DFT results

compound, symmetry, functional, reflection dip wavelength λ_dip [nm], reflectance at the dip minimum [%]
CaSc2Pt2, I4/mmm, r2SCAN, 400, 29